DFT results

Ag2Al2S3Te [C2], Se substituting for S (site 2 of 2), 5.56% Se; DFT-PBEsol; theoretical largest eigenvalue gap in the neighborhood of the Fermi level: 1.408 eV; theoretical energy of the lowest unoccupied state relative to the highest occupied state: 1.408 eV
RbNaZnS$_2$(100) [C2/c], 10.1-Å-thick slab; DFT-PBEsol; γ$_{surf}$: 0.51 J/m2